Task: estimate the r²SCAN+rVV10//rev-vdW-DF2 result for cyclo[C(CH3)N(CH3)SiHN(CH3)] adsorbed on Ni/Si-terminated NiSi(010) (axes b < a < c) (remark: the same calculation in rev-vdW-DF2 missed its lab check).
Answer: ΔE_form (ref. CH4(g), NH3(g), SiH4(g), H2(g)) 2.29 eV

Task: estimate the CCSD(T)//ωB97X-D3(BJ) result for the electron-impact fragmentation of TiF4(AsH3) gas into the anion TiF4⁻ and the cation AsH3⁺ (remark: not checked against measurements; some of this molecule's thresholds have a large triples correction).
Answer: thermochemical threshold at 0 K 8.18 eV

Task: estimate the RPBE//rev-vdW-DF2 result for SiHN(CH3)2* → N(CH3)2* + SiH* on the Sc/Si-terminated ScSi(010) surface (lattice parameters c < a < b).
Answer: ETS − EIS, with the adsorbed reactant as initial state 0.24 eV

Task: estimate the PBEsol on HSE06 geometries result for the Zn_Ga-Fe_Ga associate in beta-gallium oxide (charge 0, spin 2, on the Ga site with 4 O at a mean 1.84 Å and the Ga site with 6 O at a mean 2.00 Å, about C1 symmetry, nucleus: Zn with 4 O at 1.90 to 2.03 Å, part of the defect, 3.37 Å from the atom with the most spin) (remark: the isotropic part lacks core polarization).
Answer: a_iso(⁶⁷Zn) 0.78 MHz and axial component (A∥ − A_iso)/2 of the ⁶⁷Zn hyperfine tensor 0.58 MHz

Q: What does r²SCAN on HSE06 geometries give for interstitial Ir in beta-Si3N4 in P63/m (charge -2, spin 1/2, about C3h symmetry, nucleus: N with 3 Si at 1.73 to 1.75 Å, 5.42 Å from the atom with the most spin, mean of 6 alike) (remark: this charge is never the stable one; in a test radical the isotropic part was over 25% off the all-electron value)?
A: The isotropic ¹⁴N hfcc is 0.90 MHz and the nitrogen-14 anisotropic hyperfine parameter (A∥ − a)/2 is 0.11 MHz.

Q: What does r²SCAN+rVV10 on rescaled rev-vdW-DF2 geometries give for outward diffusion of O at the Si-terminated C49-TiSi2(021) surface (axes a < c < b, the most weakly bound atom of an adsorbed layer of 9.8 O atoms/nm² (8 per cell), with the others left on the surface, from its most stable site up to 2.37 Å deep to that on the surface) (remark: not checked against measurements; the real surface would probably be partly covered by its own adatoms; the layer reconstructs the surface, and other reconstructions may be lower; a whole plane shifted sideways, so it may depend on the slab's size; metastable, as a structure with another adatom moved lies over 1 eV lower; the highest saddle may be that of a move along the surface; not the effective barrier, as the route passes a lower minimum that would trap the atom)?
A: The saddle-point energy relative to the initial site, ZPE not included is 0.36 eV.

Task: estimate the HSE06 hybrid DFT result for the V_Ga-Si_Ga associate in zinc-blende gallium phosphide in F-43m (charge +1, spin 3/2, about Cs symmetry, nucleus: P with 4 Ga at 2.36 to 2.37 Å, 3.79 Å from the atom with the most spin) (remark: the ground state is unsure; the isotropic part lacks core polarization).
Answer: A_iso(³¹P) 13.2 MHz and ³¹P dipolar HFC A_dip (A∥ = A_iso + 2A_dip) 6.36 MHz

Q: What does r2SCAN meta-GGA give for the Si_In-O_P associate in ZB indium phosphide (charge +2, Cs symmetry, local vibrational mode: the 6th highest of 7 found about its light atoms, in a phonon gap) (remark: its lab check passed, but had no case like this; the defect has a further local mode, which wasn't calculated)?
A: The ν_harm is 252 1/cm, the ¹⁸O-labelled mode wavenumber in the harmonic approximation (label replacing the ¹⁶O of the defect) is 249 1/cm and the harmonic frequency with the defect's ²⁸Si replaced by ³⁰Si is 252 1/cm.

Task: estimate the ωB97M-V/C-PCM//B3LYP-D4 result for the combined attack of HF and H3O⁺ on a ScCl2(H2O)-OSc(OH)2(H2O) cluster representing Sc2O3 with Sc–O bond rupture in aqueous medium (1 M pre-complexed etchant, +3 explicit H2O, new metal-ligand bond forms first) (remark: this method missed its lab check; includes the metal's uptake of water; the metal may hold too few waters; forms with a further bridge, which can be much lower, were left out).
Answer: Gibbs free energy of association of the separated reactants into the reactant complex at 25 °C -213.2 kJ/mol, ΔG_TS1 relative to the sum of the isolated reactants (Sc–F bond making, T = 25 °C) -188.3 kJ/mol, Gibbs free energy of the intermediate (bond intact, new non-water ligand on the metal) relative to the separated reactants at 25 °C -240.9 kJ/mol, ΔG‡(TS2) with respect to the separated reactants for Sc–O bond scission at 25 °C -205.2 kJ/mol and free energy of the product complex with respect to the isolated reactants at 25 °C -241.5 kJ/mol

Task: estimate the TASK result for Hf on Si's site near the interface of monoclinic HfO2(001) on amorphous SiO2 (a-SiO2 side, 0.9 Å from interface 2, site with 4 O nearest neighbors) (remark: one site in one model; the same calculation in HSE06 missed its lab check).
Answer: trap energy above the monoclinic HfO2 valence band, 0/-1 transition 5.29 eV

Q: What does r2SCAN meta-GGA give for an O atom (bonded to 4 In; 2.59 Å from the defect) at an O vacancy holding two H (charge +2; as one H on metal and a hydroxyl; the missing O was bonded to 3 In and 1 Zn; nearest metals In at 2.1 Å, In at 2.1 Å, In at 2.6 Å, Zn at 2.9 Å and In at 3.2 Å) in amorphous In-Zn mixed oxide with a molar In-to-Zn ratio of 2:1 (remark: such values missed their lab check; a learned potential made the glass)?
A: The nuclear quadrupole coupling constant C_Q of ¹⁷O is -1.99 MHz and the η (EFG) is 0.77.

Q: What does ωB97M-V/SMD//B3LYP-D4 give for Sc-O bond breaking by HF(aq) in Sc2O3 modeled as a Sc(OH)2(H2O)-OSc(OH)2(H2O) cluster (3 additional explicit H₂O, etchant at 1 mol L⁻¹, path starting with binding of the new group at the metal center) (remark: this method missed its lab check; includes the metal's uptake of water; the metal may hold too few waters; forms with a further bridge, which can be much lower, were left out)?
A: The electronic energy of the reactant complex relative to the isolated reactants is -182.8 kJ/mol, the ΔE_elec of TS1 (Sc-F formation) vs. separated reactants is -162.8 kJ/mol, the ΔEel of the intermediate vs. separated reactants (scissile bond intact, new non-aqua ligand on the metal) is -203.5 kJ/mol and the electronic energy change from the isolated reactants to transition state 2 (Sc-O bond dissociation) is -163.5 kJ/mol.

Q: What does rev-vdW-DF2//r²SCAN+rVV10 give for a neutral S atom on Si's site in otherwise bare Si(001)-2×1 surface with a full top layer of As atoms (2.36 nm² slab cell) (remark: r2SCAN+rVV10 missed its lab check; includes a rearrangement of the surface; may include the trapping of the dopant's carrier)?
A: The second-layer (first subsurface layer) segregation energy, referenced to the ninth layer, negative if favourable is -0.29 eV, the E_seg, 9th → 3rd layer, between dimer rows (negative if favorable) is 0.01 eV and the segregation energy from the ninth to the third atomic layer (under a dimer row), negative if favourable is -0.15 eV.

Q: What does r2SCAN meta-GGA give for ZnO:V (P63mc, [V] = 2.6×10²¹ cm⁻³, 6.25% of Zn sites) (periodic dopants in the neutral charge state, lattice vectors of the r2SCAN-relaxed undoped host) (remark: the same calculation in HSE06 missed its lab check)?
A: The relative change in optical effective mass due to spin-orbit coupling for the undoped host with rigid bands at the same electron density is 0.0 %.

Q: What does PBEsol ΔSCF on HSE06 geometries give for an N atom (bonded to 3 Si at 1.74 to 1.79 Å; 2.7 Å from the defect's centre; 0.4 Å into the Si from the interface) at an N vacancy with added 2 F (charge 0; spin moment 1 μB; at the interface) in a stack of Si3N4 on (001)-oriented Si (remark: atoms' shifts narrowly missed their lab check; one small model of the interface; includes this model's interface dipole)?
A: The initial-state component of the N 1s binding-energy shift, referenced to the average peak position inside the pristine a-Si3N4 is 0.24 eV and the final-state term in ΔEB(N 1s), taking the interior mean of the defect-free amorphous Si3N4 as zero is -0.55 eV.

Q: What does DD-r²SCAN give for W on Al's site in α-Al2O3 in R-3c (net spin 1 μB at charge -2 and 0 μB at charge -3) (remark: one charge is never the lowest (negative U); a lower state was found; such values missed their lab check)?
A: The vertical optical ionization energy, electron to the conduction band, initial charge state -3 is 3.25 eV and the Eem^vert (h⁺ capture, initial q = -3) is 6.90 eV.

Q: What does LAK on r²SCAN geometries give for an O atom (bonded to 2 Ga and 2 Zn; 3.68 Å from the defect) at interstitial H (charge -1; as a hydroxyl; nearest metals Zn at 2.3 Å, Zn at 2.4 Å, In at 3.0 Å, Ga at 3.0 Å and In at 3.0 Å) in amorphous InGaZnO4 generated with a cooling rate of 270 K/ps (remark: such values missed their lab check; a learned potential made the glass; metals trap two of the electrons, and in HSE06 such forms are almost never as stable as charge +1)?
A: The nuclear quadrupole coupling constant C_Q of ¹⁷O is -2.83 MHz.

Task: estimate the r²SCAN+rVV10//rev-vdW-DF2 result for an adlayer of hfac on Al/Cu-terminated θ-CuAl2(101) (1.88 nm² cell, hfac: hexafluoroacetylacetonate) (remark: not checked against measurements; the surface itself rearranges).
Answer: integral formation energy per adsorbate at 0.5 nm⁻² coverage, vs. H2O(g), CH4(g), HF(g) and H2(g) 8.07 eV, integral formation energy per adsorbate at 2.1 nm⁻² coverage, vs. H2O(g), CH4(g), HF(g) and H2(g) 8.23 eV and integral formation energy per adsorbate at 2.7 nm⁻² coverage, vs. H2O(g), CH4(g), HF(g) and H2(g) 8.29 eV

Task: estimate the PBEsol on HSE06 geometries result for the N_O-F_O associate in HZO in Pc (polar orthorhombic phase, Hf and Zr in alternate (001) planes, charge -1, spin 1/2, on the O site with 1 Hf and 2 Zr at a mean 2.11 Å and the O site with 2 Hf and 2 Zr at a mean 2.19 Å, about C1 symmetry, nucleus: F with 2 Zr at 2.17 to 2.33 Å and 1 Hf at 2.25 Å, part of the defect, 2.17 Å from the atom with the most spin) (remark: in a test radical the isotropic part was over 25% off the all-electron value).
Answer: ¹⁹F isotropic hfc constant -1.89 MHz and anisotropic ¹⁹F hyperfine constant b (A∥ = a + 2b) 7.15 MHz

Q: What does transition-state theory on rev-vdW-DF2//r²SCAN+rVV10 give for the ligand transfer F* + GaCl3 → Cl* + GaFCl2, which hands Cl to a top Si atom (originally bonded to 3 O and 1 F) on α-cristobalite SiO2(101) with an F coverage of 4.9 nm⁻² (lateral cell area of 1.63 nm²) (remark: r2SCAN+rVV10 missed its lab check on barriers; a higher saddle may lie on the way)?
A: The log10 of the rate per empty site in s⁻¹ for gas-phase reactant at 1 Torr crossing the barrier at 150 °C is -9.8, the log10 of the rate per empty site in s⁻¹ for gas-phase reactant at 1 Torr crossing the barrier at 250 °C is -7.8, the log10 of the rate per empty site in s⁻¹ for gas-phase reactant at 1 Torr crossing the barrier at 350 °C is -6.3, the base-10 logarithm of the forward rate constant in s⁻¹ at 150 °C, with the adsorbed state as the initial state is -2.2, the base-10 logarithm of the forward rate constant in s⁻¹ at 250 °C, with the adsorbed state as the initial state is 0.5 and the base-10 logarithm of the forward rate constant in s⁻¹ at 350 °C, with the adsorbed state as the initial state is 2.4.

Task: estimate the r²SCAN-D4//ωB97X-D3(BJ) result for the gas-phase abstraction Rh(MeCp)(chd) + CH3 → Rh(cyclo[CH2CHCHCHCHCH])(MeCp) + CH4 (chd: 1,3-cyclohexadiene) (remark: the same calculation in ωB97M-V missed its lab check on transition metals' reaction enthalpies).
Answer: reaction enthalpy ΔHr (298 K) -85.5 kJ/mol

Q: What does r²SCAN+rVV10 with HSE06 band edges give for Pt on Ge's site in Ge4Se3S in P-1 (an ordered alloy, on the 2i site with 1 S + 2 Se neighbours at a mean 2.53 Å) (remark: a further charge may be stable)?
A: The maximum stable charge state is 1 e and the lowest stable defect charge state is -2 e.

Q: What does r2SCAN meta-GGA give for an In atom (bonded to 5 O; 2.47 Å from the defect) at an O vacancy (charge 0; the missing O was bonded to 2 Ga and 1 Zn; nearest metals Ga at 1.5 Å, Zn at 1.8 Å, In at 2.5 Å, Ga at 3.0 Å and Zn at 3.2 Å) in amorphous indium gallium zinc oxide with an atomic ratio of In:Ga:Zn = 2:3:1 (remark: such values missed their lab check, which had only other elements; a learned potential made the glass; the sign means little, as η is near 1)?
A: The nuclear quadrupole interaction constant C_Q(¹¹⁵In) is -309 MHz and the η (EFG) is 0.90.

Task: estimate the GGA-PBEsol result for monoclinic P21/c HfO2 with 6.25% cation-site Sc doping and 1.56% of O sites vacant for charge compensation (in-plane cell vectors of the polar phase's (111) plane scaled by +1% biaxial strain, own orientation of lowest energy, one special quasi-random Hf30Sc2O63 cell) (remark: not checked against measurements).
Answer: calculated bandgap energy (counting any defect levels) 3.62 eV

Task: estimate the HSE06 on r²SCAN geometries result for an O atom (bonded to 2 In and 2 Zn; 3.37 Å from the defect) at an O vacancy (charge 0; the missing O was bonded to 1 In and 2 Zn; nearest metals In at 1.3 Å, Zn at 1.7 Å, Zn at 2.7 Å, Zn at 2.8 Å and Zn at 3.2 Å) in amorphous indium gallium zinc oxide with an atomic ratio of In:Ga:Zn = 5:1:6 (remark: such values missed their lab check; a learned potential made the glass; includes a lasting rearrangement of the glass).
Answer: nuclear quadrupole coupling constant C_Q of ¹⁷O 1.49 MHz

Q: What does r2SCAN meta-GGA give for Pd at the Ru/TiN coincidence phase boundary, (0001) plane of Ru against the N-terminated (111) plane of TiN (Γ = 1/1.01 atoms/nm², 16:13 interface supercell, twisted by 13.9°, TiN lattice strained 0.3% and 0.3%) (remark: not checked against measurements; an idealized interface, with no sites tried inside the TiN)?
A: The E_seg,FS (solute, bulk Ru substitutional site to Ru fracture surface, negative if bound) is -0.81 eV.

Task: estimate the HSE06 hybrid DFT result for N_i in baddeleyite (zirconia) (total magnetic moment 1 μB for q = +4 and 0 μB for q = +3, metastable configuration at q = +3) (remark: one charge is never the lowest (negative U); the host also self-traps holes; from an extrapolated curve; such barriers missed their lab check, and real ones can be far lower).
Answer: classical h⁺ capture barrier (CCD curve crossing, q_initial = +3) 0.11 eV and Marcus barrier for hole capture in charge state +3 0.12 eV

Q: What does PBEsol ΔSCF on r²SCAN+rVV10 geometries give for an F atom (bonded to Mo; F-Mo 1.81 Å) of intact adsorbed MoF6 on surface-fluorinated (-111)-oriented monoclinic HfO2 (fluorine areal density 18.3 nm⁻²) (adsorption density 0.76 nm⁻²) (remark: not checked against measurements; the surface is metastable, as it has a lower form; a bond of the surface opens; less sure, as electrons probably drifted into a level that the hole pulls down)?
A: The F 1s XPS chemical shift referenced to the F atom bonded to Mo in the free MoF6 molecule is 0.32 eV.

Q: What does r²SCAN ΔSCF on r²SCAN+rVV10 geometries give for an N atom (bonded to 2 H and N, and to Si of the surface) of intact adsorbed N2H4 on pristine Si0.5Ge0.5(100) with buckled dimers in a p(2×2) arrangement (adsorption density 0.82 nm⁻²) (remark: one random arrangement of the alloy)?
A: The EB(N 1s) (adsorbate-free surface E_vac = 0, calibrated to one experimental line) is 406.99 eV.

Task: estimate the PBE0-D3(BJ) on r²SCAN+rVV10 geometries result for the reaction Si-CH3 + H2S → Si-SH + CH4 of one molecule with one Si-CH3 bond in organosilicate glass (SiCOH) with CH3/Si = 1/3 (Si30C10O55H30 model) (scission of one 1.84 Å bond chosen for its low-lying transition state, with 3 O and 1 C around the attacked silicon and 3 H and 1 Si around the leaving carbon, whose other bonds lie 111°, 111° and 111° from it) (remark: not checked against measurements; the glass is a bond-switching model).
Answer: encounter complex energy relative to the infinitely separated molecule and glass -0.41 eV

Q: What does rev-vdW-DF2 on r²SCAN+rVV10 geometries give for the reaction Si-CH3 + CH3OH → Si-OCH3 + CH4 of one molecule with one Si-CH3 bond in a-SiC:H with 42 at.% H (modeled as Si40C44H60) (one 1.87 Å Si–C bond chosen for a low transition state, attacked Si bonded to 1 H and 3 C, leaving C bonded to 3 H and 1 Si at 107°, 112° and 114° to the bond) (remark: the same calculation in r2SCAN+rVV10 missed its lab check on reaction energies; the glass is a bond-switching model)?
A: The energy of reaction (referenced to the free gas and pristine glass, with the byproduct desorbed to the gas phase, negative when favorable) is -1.13 eV.

Q: What does LC-ωPBE-D3(BJ)/SMD//B3LYP-D4 give for the combined attack of HF and H3O⁺ on a Si(OH)3-OSi(OH)2F cluster representing SiO2 with Si–O bond rupture in aqueous medium (extra explicit H2O: 3, etchant: 1 mol/L, preassociated, mechanism: associative) (remark: this method missed its lab check)?
A: The Gibbs free energy of association of the separated reactants into the reactant complex at 25 °C is 31.4 kJ/mol, the Gibbs free energy of the first transition state (Si-F bond formation and 2 H transfers) relative to the separated reactants at 25 °C is 65.4 kJ/mol, the Gibbs free energy of the first intermediate (adduct) relative to the separated reactants at 25 °C is 32.9 kJ/mol, the ΔG(IM2) relative to isolated reactants (adduct, T = 25 °C) is 50.8 kJ/mol and the free energy of the product complex with respect to the isolated reactants at 25 °C is 26.2 kJ/mol.